crystal & symmetry & theory & result \\
\hline
BaLaAg$_{3}$ & Cmcm, #63 & r²SCAN & Bader volume averaged over Ba sites 28.1 Å3; Bader volume averaged over La sites 28.4 Å3; Bader volume averaged over Ag sites 29.9 Å3 \\
Na$_{3}$PuCl$_{8}$ & P2, #3 & r2SCAN+U & Pu 6d orbital occupancy per atom 2.2; Pu 5f orbital occupancy per atom 4.8; normalized first moment of the occupied Pu 5f projected density of states about the VBM -1.42 eV; Cl 3p orbital occupancy per atom 5.4; normalized first moment of the occupied Cl 3p projected density of states about the VBM -1.24 eV \\
NdGa$_{6}$ & P4/nbm, #125 & r²SCAN & PDOS(E$_{F}$) of neodymium 5d orbitals per eV per atom of Nd 0.25; PDOS(E$_{F}$) of gallium 4s orbitals per eV per atom of Ga 0.025; PDOS(E$_{F}$) of gallium 4p orbitals per eV per atom of Ga 0.070 \\
Y$_{3}$Ag$_{3}$TeS$_{8}$ & R$\bar{3}$m, #166 & r²SCAN & effective mass of conduction electrons within the a–b plane 0.38 m_e; electron mass parallel to the c-axis 0.80 m_e \\
Rh4Zn & I4/m & r²SCAN & average partial charge on rhodium by Bader partitioning -0.12 e; average partial charge on zinc by Bader partitioning 0.49 e \\
GaAtCl & C2/m & r2SCAN+rVV10 & E(VB) − E(VB−1) 0.83 eV \\
ScZnIn & Imm2 & r²SCAN & PDOS(E$_{F}$) of scandium 3d orbitals per eV per atom of Sc 1.03; PDOS(E$_{F}$) of zinc 3d orbitals per eV per atom of Zn 0.012; PDOS(E$_{F}$) of indium 5s orbitals per eV per atom of In 0.010; PDOS(E$_{F}$) of indium 5p orbitals per eV per atom of In 0.19 \\
LaHg2Cd & Fm-3m & r²SCAN & wavelength of the reflectance dip 470 nm; reflectivity at the dip 46 % \\
Pb$_{2}$CrF$_{7}$ & P2$_{1}$/c, #14 & r2SCAN+U & single-crystal elastic constant C11 76.2 GPa; single-crystal elastic constant C12 36.5 GPa; single-crystal elastic constant C13 34.1 GPa; single-crystal elastic constant C22 77.0 GPa; single-crystal elastic constant C23 54.2 GPa; single-crystal elastic constant C33 43.2 GPa \\
RbCoZrSe$_{3}$ & P2$_{1}$/m, #11 & r2SCAN+rVV10 shifted to the HSE06 gap & calculated onset energy in excess of the band gap E$_{g}$ 0.16 eV; direct optical absorption onset E$_{onset}$ at 10 μm⁻¹ 1.76 eV; 589 nm absorption coefficient due to k-conserving transitions 10 per μm; ideal PCE at 0.5 μm absorber thickness (direct transitions only) 26.5 % \\
BaSc$_{2}$Si$_{3}$O$_{10}$ & P2$_{1}$/m, #11 & r²SCAN & bulk modulus K 118 GPa \\
BaSi$_{6}$N$_{8}$ & Imm2, #44 & HSE06 & calculated E$_{g}$^dir 4.94 eV; calculated E$_{gap}$ with SO coupling 4.52 eV \\